Computed values

1. Sn₃AgSr (space group I4mm, #107): HSE06 compression modulus 49 GPa
2. CS₂ (space group C2/c, #15): r2SCAN+D3(BJ) theoretical min. direct gap 3.029 eV
3. Al₆Cu₂NbTi₃ (space group R3m, #160): HSE06 volume per atom 15 A^3/atom
4. Hg₂Na₂TeSe (space group C2/m, #12): optPBE-vdW theoretical Eg 0.8 eV
5. RhLi₃O₄ (space group Cmmm, #65), +1% biaxial strain in the (010) plane: PBEsol volume per atom 9 A^3/atom
6. VAlO₄ (space group F4̄3m, #216), -2% biaxial strain in the (001) plane: r2SCAN-L theoretical Eg 3.3 eV
7. RhGe₂ (space group Pnnm, #58): WC DOS within ~0.2 eV of EF 0.374 states/eV per atom
8. AlNiRuNb (space group P4mm, #99): MACE-MPA-0 (machine-learned potential) (remark: without LO-TO splitting) highest optical phonon frequency at Γ 284 1/cm
9. PtLaTe (space group P6̄m2, #187): r2SCAN heat of formation -1.3 eV per atom
10. PbHfS₃Te (space group P3m1, #156): r2SCAN+rVV10 ρ 6.493 g/cm³, average nearest-neighbor distance 2.714 angstrom, a 3.683 angstrom, lattice constant c 13.27 angstrom, mean Pb-site bond distance (CN = 3) 2.643 angstrom
11. Pd₅Hf (space group Cmmm, #65), on the lattice of VPd5: HSE06 theoretical Eg 0.0 eV
12. NiAs-type VS (space group P6₃/mmc, #194): RPA@r2SCAN heat of formation -1.1 eV per atom; vs experiment: formation enthalpy -188 kJ/mol (B8, 298 K)